When Ag₂TaNbTe₅ in P1̄ is calculated with r²SCAN+rVV10, the heat of formation is -0.31 eV per atom.
When FeNbO₂F₄ in P3̄ is calculated with r²SCAN+U+rVV10, the heat of formation is -2.87 eV per atom.
We ran r²SCAN+rVV10 on CoGeMo₂Se₆ in P1 and found that its heat of formation is -0.54 eV per atom.
When InVO₃ in P6₃mc is calculated with r²SCAN+U, the heat of formation is -2.14 eV per atom.
When Bi₂S₅ in C2 is calculated with r²SCAN+rVV10, the heat of formation is -0.29 eV per atom.
We ran DFT (r2SCAN) on Na2Mg3Pb2 in Ibam and found that its heat of formation is -0.23 eV per atom.
We ran DFT (r2SCAN) on CuIn₂GeO₆ in Amm2 and found that its heat of formation is -1.59 eV per atom.
When TiAlB4 in Immm is calculated with DFT (r2SCAN), the heat of formation is -0.53 eV per atom.
When Pt₄Ga₇ in P4̄3m is calculated with DFT (r2SCAN), the heat of formation is -0.53 eV per atom.
We ran r²SCAN+rVV10 on Ga₃Te₂ in P3̄m1 and found that its heat of formation is -0.31 eV per atom.
We ran r²SCAN+U on Ca₂V₃O₈ in C2/m and found that its heat of formation is -2.84 eV per atom.
We ran DFT (r2SCAN) on Sr₂LaO₃ in P3̄m1 and found that its heat of formation is -3.00 eV per atom.
We ran DFT (r2SCAN) on Ta12Mn12C5 in F-43m (no spin) and found that its heat of formation is -0.16 eV per atom.
We ran DFT (r2SCAN) on Sc2WN4 in Fmm2 and found that its heat of formation is -1.37 eV per atom.
When BaCa₂O₃ in C2/m is calculated with DFT (r2SCAN), the heat of formation is -3.03 eV per atom.
When Rb₃NiO₂ in P4₁2₁2 is calculated with DFT (r2SCAN), the heat of formation is -1.11 eV per atom.
We ran r²SCAN+rVV10 on CaCdVO₃Te in P2₁ and found that its heat of formation is -2.27 eV per atom.
We ran r²SCAN+rVV10 on PtSnO in P-1 and found that its heat of formation is -1.13 eV per atom.
When Ba2HfIrO6 in P63/mmc is calculated with DFT (r2SCAN), the heat of formation is -2.76 eV per atom.
We ran r²SCAN+rVV10 on Ca₂CuSb in Fm3̄m and found that its heat of formation is -0.61 eV per atom.
When BaGeO2(SO4) in P21 is calculated with DFT (r2SCAN), the heat of formation is -2.18 eV per atom.
We ran DFT (r2SCAN) on In3N in P3m1 and found that its heat of formation is 0.04 eV per atom.
We ran DFT (r2SCAN) on Sc4PtGa3 in Amm2 and found that its heat of formation is -0.85 eV per atom.
We ran DFT (r2SCAN) on FePd₂Pt in P4/mmm and found that its heat of formation is -0.21 eV per atom.